Task: estimate the r²SCAN with half a core hole result for an O atom (neighbours Ga at 1.86 Å (which has 5 O), Ga at 1.86 Å (3 O); 3.15 Å from the defect) at an O vacancy (charge 0; the missing O was bonded to 3 Ga; nearest metals Ga at 1.5 Å, Ga at 1.7 Å, Ga at 2.5 Å, Ga at 3.3 Å and Ga at 3.5 Å) in amorphous oxide with a metal composition of In:Ga:Zn = 1:4:1 (remark: such values missed their lab check; a learned potential made the glass).
Answer: shift of the onset of the O K-edge absorption (relative to the same atom without the defect) -0.77 eV and shift of the centroid of the O K-edge absorption (relative to the same atom without the defect) -0.06 eV

Q: What does r²SCAN with a full core hole give for an O atom (of a hydroxyl; neighbours In at 2.06 Å (which has 5 O), In at 2.10 Å (6 O); H at 0.988 Å; 0.99 Å from the defect) at interstitial H (charge +1; as a hydroxyl; nearest metals In at 2.6 Å, In at 2.6 Å, Ga at 2.8 Å, Zn at 3.1 Å and In at 3.1 Å) in a-InGaZnO4 at a low density of 5.53 g/cm³ (remark: such values missed their lab check; a learned potential made the glass; includes a lasting rearrangement of the glass)?
A: The shift of the onset of the O K-edge absorption (relative to the same atom without the defect) is 1.30 eV and the shift of the centroid of the O K-edge absorption (relative to the same atom without the defect) is 1.13 eV.